beta-Si3N4 [P63/m], C on Si's site next to P on Si's site / r²SCAN / (+1/0) donor level above the valence band: 2.40 eV / (0/-1) acceptor level above the valence band: 3.25 eV / (-1/-3) transition level above the valence band: 3.88 eV